DFT results

crystal  symmetry  case  functional  remark  result
H interstitial in amorphous In-Zn-O (In:Zn = 1:3)  -  charge -1, with H bonded to Zn at 1.68 Å, Zn at 1.73 Å, and 2.52 Å from the nearest O  DFT-r2SCAN  a learned potential made the glass; this method's wavenumbers just missed their lab check  highest harmonic wavenumber of H 1569 cm⁻¹; net atomic charge of H from Bader analysis -0.42 e
gaseous SO  -  name: sulfur monoxide  r2SCAN-D4//ωB97X-D3(BJ)  the singlet is spin-contaminated, so the true gap is probably about twice this  singlet–triplet electronic energy gap (ES − ET) 0.36 eV
otherwise clean Si(001)-2×1  -  reaction Br* + H* → HBr(g) (recombinative desorption) at the two atoms of one dimer (Ge-Br and Ge-H), 2.36 nm² cell  r2SCAN+rVV10  -  zero-point energy correction to the reaction energy to the separated products -0.07 eV
asymmetric (9 2 -1)/(-4 3 -19) grain boundary with a misorientation of 88° in C11b WSi2  -  -  DFT-r2SCAN  -  excess volume per area, ΔV/A 0.34 Å; shortest Si–Si interatomic distance 2.30 Å; smallest distance between an silicon atom and any tungsten atom 2.29 Å; shortest W–W interatomic distance 2.91 Å
SiO2/Si0.75Ge0.25(001) stack (unstrained substrate)  -  model's only Si atom bonded to two O, one Ge and one Si in the Si0.75Ge0.25 in a stack  PBEsol on HSE06 geometries  atoms' shifts narrowly missed their lab check; one small model of the interface; the alloy is an ordered stand-in; the frozen core made Si's shifts 12% too large in test molecules  initial-state Si 2p binding-energy shift (relative to the mean line inside the Si0.75Ge0.25) 1.19 eV
sinoite (Si2ON2)  -  Er_Si  DFT-r2SCAN  -  number of unpaired spins in the +3 charge state (4f electrons not counted) 0.0; number of unpaired spins in the 0 charge state (4f electrons not counted) 1; number of unpaired spins in the -1 charge state (4f electrons not counted) 0.0
Si(100)-(2×1):H with H–Si–Si–H dimers  -  Si atom (in C3H7Cl2Si; bonded to C and 2 Cl, and to Si of the surface) of the adsorbed product of the step Si-H* + Si(nPr)Cl3 → Si-Si(nPr)Cl2* + HCl, coverage 0.85 per nm²  r2SCAN+rVV10  the product may have lower forms  silicon–carbon bond length 1.86 Å; minimum Si–Cl bond length 2.07 Å; maximum bond distance r_max(Si–Cl) 2.08 Å; length of the Si–Si bond to the surface 2.34 Å; height relative to the topmost heavy atom of the surface before adsorption 2.3 Å
AlEt3 adsorbed on 4H-SiC(0001), with one OH on each top Si atom  -  coverage 1.02 per nm², intact  ωB97M-V//r2SCAN+rVV10  not checked against measurements; an idealized termination; counts from the monomer, though the vapour can be largely dimers  adsorption energy E_ads (negative = exothermic) -0.98 eV
SiO2/Ge(001)  -  O atom (bonded to 2 Si at 1.62 Å with an angle of 127°; 5.0 Å into the amorphous SiO2 from the interface) in a stack  DFT-HSE06  one small model of the interface  O IAO charge (ground state) -0.93 e
NiAl  Pm-3m  P migration by the interstitial mechanism  RPBE + harmonic transition-state theory on rescaled r2SCAN geometries and vibrations  not checked against measurements; most of the impurity would be trapped at vacancies, so a measured diffusivity would be lower  common logarithm of the diffusion constant in m² s⁻¹ at 100 °C -10.1; common logarithm of the diffusion constant in m² s⁻¹ at 400 °C -8.8; common logarithm of the diffusion constant in m² s⁻¹ at 800 °C -8.3; effective activation energy of diffusivity, −kB d(ln D)/d(1/T), at 400 °C 0.19 eV; log₁₀[D₀/(m² s⁻¹)] at 400 °C -7.4
S substituting for Si at the (114)[1-10] symmetric tilt grain boundary in C11b MoSi2  -  one solute atom per 0.81 nm²  DFT-PBEsol  not checked against measurements  segregation energy at the most stable site, relative to a substitutional site in bulk MoSi2 (negative = favorable segregation) -1.17 eV
clean (0001) surface of ruthenium  -  reaction [C2H3O2]* + Ru(tmm)(CO)3 → [C2H3O2]Ru(tmm)(CO)2* + CO (Ru(tmm)(CO)3 = tricarbonyl(trimethylenemethane)ruthenium) at a full inhibitor layer of acetic acid (bound by AcOH → C2H3O2* + ½ H2; 7.6 per nm²), less one molecule per cell,, 1.57 nm² cell, gas at 10 Pa  transition-state theory on optB88-vdW//r2SCAN+rVV10  not checked against measurements; an unconfirmed saddle; with estimated vibrations  log10 of the site-normalized net reaction rate in s⁻¹ at 150 °C, with competing channels neglected -21.7; log10 of the site-normalized net reaction rate in s⁻¹ at 250 °C, with competing channels neglected -17.8; log10 of the site-normalized net reaction rate in s⁻¹ at 350 °C, with competing channels neglected -15.1
polar orthorhombic Hf0.5Zr0.5O2 (space group 29) with cation-site Gd at 6.25% and compensating O vacancies on 1.56% of the O sublattice  -  (111) film at 0% biaxial strain, one quasi-random Hf15Zr15Gd2O63 cell, uniform polarization reversal with oxygen crossing the cation planes, through Pbcm  DFT-PBEsol  not checked against measurements  energy barrier for polarization reversal 145.6 meV per formula unit; energy difference between the reversed and initial states at fixed dopant positions 3.7 meV per formula unit; switched charge density along c divided by two (Ps) 66.2 μC cm⁻²
amorphous InGaZnO4 (cooled at 270 K/ps)  -  O atom (bonded to 1 In, 2 Ga and 1 Zn; 3.08 Å from the defect) at an O vacancy (charge 0; the missing O was bonded to 2 In and 1 Ga; nearest metals Ga at 1.6 Å, In at 1.7 Å, In at 2.5 Å, In at 3.5 Å and In at 3.5 Å)  LAK on r2SCAN geometries  such values missed their lab check; a learned potential made the glass  ¹⁷O quadrupolar coupling constant C_Q -0.62 MHz
free-standing (111) slab of polar orthorhombic (Pca21) ZrO2 with 2 cation layers  -  polar axis c, bare  r2SCAN+rVV10  not checked against measurements; includes the effect of the field from its faces' net charge  excess stress per surface in the direction of the 7.17 Å cell edge (positive values tensile) 3.21 N/m; excess stress per surface transverse to the 7.17 Å cell edge (positive values tensile) 2.94 N/m; magnitude of the excess shear force per unit length per face along the 7.17 Å cell edge 0.26 N/m
neutral Sb atom interacting with a neutral Re atom in vacuum  -  lowest electronic state found, relative to the separate atoms  scalar-relativistic r2SCAN  not checked against measurements  pair potential V(r) at r = 0.4 Å 8341.9 eV; pair potential V(r) at r = 0.45 Å 5771.3 eV; pair potential V(r) at r = 0.5 Å 4124.8 eV; pair potential V(r) at r = 0.6 Å 2259.8 eV; pair potential V(r) at r = 0.7 Å 1293.8 eV; pair potential V(r) at r = 0.8 Å 762.5 eV
O vacancy in the near-interface region of crystalline monoclinic ZrO2(001) on amorphous SiO2  -  5.9 Å into the monoclinic ZrO2 from interface 1, at a site bonded to 3 Zr  DFT-HSE06  one site in one model; one charge is only metastable; this method missed its lab check  ε_vert(-1→-2) − E_VBM(monoclinic ZrO2) 5.74 eV; lattice relaxation energy following the vertical -1 → -2 transition 0.48 eV; ε_vert(-2→-1) − E_VBM(monoclinic ZrO2) 4.63 eV; lattice relaxation energy following the vertical -2 → -1 transition 0.63 eV; 1D configuration coordinate offset ΔQ, charge states -1/-2 2.2 amu^½ Å
neutral Ne atom interacting with a neutral Ca atom in vacuum  -  lowest electronic state found, relative to the separate atoms  scalar-relativistic r2SCAN  not checked against measurements  pair potential V(r) at r = 0.4 Å 943.5 eV; pair potential V(r) at r = 0.45 Å 705.0 eV; pair potential V(r) at r = 0.5 Å 519.8 eV; pair potential V(r) at r = 0.6 Å 288.1 eV; pair potential V(r) at r = 0.7 Å 169.4 eV; pair potential V(r) at r = 0.8 Å 106.6 eV
amorphous In-Ga-Zn-O (In:Ga:Zn = 1:1:2)  -  O atom (bonded to 1 In, 1 Ga and 2 Zn at 1.88 to 2.26 Å), defect-free, quenched sample 6  LAK on r2SCAN geometries  such values missed their lab check; a learned potential made the glass  ¹⁷O quadrupolar coupling constant C_Q 2.42 MHz
otherwise H-covered In0.25Ga0.75N(0001)  -  reaction Mg(C5H5)2(g) + NH2* → NH(MgC5H5)* + C5H6(g) (exchange with a surface group; the two bonds swap partners) at a surface Ga atom, H on three top atoms in four, a neighbouring Ga bears H, 1.11 nm² cell  rev-vdW-DF2//r2SCAN+rVV10  not checked against measurements; a barrierless path may exist; a higher saddle may lie on the way; one random arrangement of the alloy; the saddle covers only a later part of the step  energy barrier measured from an intermediate 1.25 eV; apparent activation energy (TS relative to the separated reactants) -0.37 eV; reverse activation energy from an intermediate 1.09 eV; energetic span δE, max(Ej − Ei) with state j after state i, desorption included 1.61 eV
bare, distorted (100) surface of cubic TaN  -  Si atom (in C3H10NSi; bonded to N and 3 C) of reacted SiMe3(NHSiMe3) (split into C3H10NSi (on Ta) and C3H9Si (on Ta)), coverage 0.65 per nm²  RPBE ΔSCF on r2SCAN+rVV10 geometries  not checked against measurements; the thin slab distorts; the surface is metastable, as it has a lower form; the slab is probably too thin, so it may be 0.4 eV off; other products may be lower  core-level Si 2p3/2 binding-energy shift (relative to Si bonded to N and 3 C in gaseous SiMe3(NHSiMe3), after adding the adsorbate-free surface's work function) -1.54 eV
gaseous AlMe(OtBu)  -  name: (tert-butoxo)(methyl)aluminium  ωB97X-D3(BJ)  -  Hirshfeld partial charge on aluminum 0.39 e; net Hirshfeld charge on the Me ligand -0.16 e; Hirshfeld (stockholder) charge of the t-butoxy moiety -0.23 e; Hirshfeld spin density on Al 0.76; net Hirshfeld spin population (α − β) on Me 0.14; Hirshfeld spin population of the tert-butoxy group 0.10
adsorbed C2F6 on alpha-cristobalite SiO2(101), 4.9 single SiOH/nm²  -  coverage 0.61 per nm², intact  rev-vdW-DF2//r2SCAN+rVV10  the same calculation in r2SCAN+rVV10 missed its lab check  adsorption energy E_ads (negative = exothermic) -0.22 eV
C  Fd-3m  Al on C's site, net spin 2 μB at charge +1 and 1 μB at charge 0  DD-r2SCAN  such barriers missed their lab check, and real ones can be far lower  classical barrier to hole trapping by the defect in charge state 0, from configuration-coordinate curves 0.00 eV; Marcus hole-capture barrier, q = 0 0.00 eV
(Sr, Si)-codoped w-AlN with Sr on 8.33% and Si on 8.33% of cation sites  -  stress-free, one quasi-random Al40Sr4Si4N48 cell  r2SCAN+rVV10  this method missed its lab check  εxx^∞ (x ⊥ c) 4.46; electronic contribution-only relative permittivity ε∞,33, 3 ∥ c 4.61
the gas-phase dissociative ionization e⁻ + MoO2Cl(NEt2) → MoOCl(NEt2) + O⁺ + 2 e⁻  -  -  ωB97M-V//ωB97X-D3(BJ)  not checked against measurements; a ground state's spin is unsure  0 K thermochemical threshold energy 20.05 eV
gaseous AuMe3(PMe3)  -  name: trimethyl(trimethylphosphine)gold  PBE0-D3(BJ)//ωB97X-D3(BJ)  not checked against measurements; the ion is at best metastable; a dipole-bound anion wouldn't show in this basis  EA_ad (anion is a loosely bound fragment complex) -0.24 eV
gas-phase reaction La(tBu)3 → LaH(tBu)2 + Me2C=CH2  -  -  transition-state theory on ωB97M(2)//PBE0-D3(BJ)  not checked against measurements; the saddle lies below the separated products  log10(k∞/s⁻¹) at 200 °C 7.1; log10(k∞/s⁻¹) at 300 °C 8.2; log10(k∞/s⁻¹) at 400 °C 8.9
hydrogenated amorphous silicon carbonitride (SiCN:H) with 21% H (modelled as Si46N32C26H28)  -  reaction Si-N + H2O → Si-OH + H-N of one molecule with one Si-N bond, at one 1.84 Å bond picked for a low transition state, with the attacked Si bonded to 1 N and 3 C, and the leaving N to 3 Si at angles of 84° and 132° to the bond  r2SCAN on r2SCAN+rVV10 geometries  the same calculation in r2SCAN+rVV10 missed its lab check on reaction energies; the glass is a bond-switching model; this glass's gap and easiest reactions may be those of defects  energy change on reaction, starting from the free gas and the gas-free glass (negative when favoured) -1.51 eV
trigonal Al3 Cu2  P-3m1, No. 164  r2SCAN structure  HSE06 + Boltzmann transport with a constant mean free path  not checked against measurements  transverse ordinary magnetoresistance Δρ/ρ0 (three-axis mean, B × mean free path = 100 T·nm) 0.99 %; transverse ordinary magnetoresistance Δρ/ρ0 (three-axis mean, B × mean free path = 1000 T·nm) 28 %; longitudinal orbital MR (three-axis average, field × mean free path = 100 T nm) 0.52 %; longitudinal orbital MR (three-axis average, field × mean free path = 1000 T nm) 16 %
Σ37 (750)[001] symmetric tilt grain boundary in bcc W  -  -  DFT-r2SCAN  this method missed its lab check  specific grain boundary energy 2.321 J m-2; excess volume per area, ΔV/A 0.21 Å
N_O-H complex near the amorphous Al2O3/bixbyite In2O3(001) interface  -  0.1 Å into the bixbyite In2O3 from interface 1  DFT-r2SCAN  one site in one model; includes a wider rearrangement of the stack; the passivant doesn't stay bonded at the defect; not checked against measurements  binding energy (positive if bound) relative to interstitial H 7.3 Å into the bixbyite In2O3 (Fermi level at the VBM of bixbyite In2O3) -0.21 eV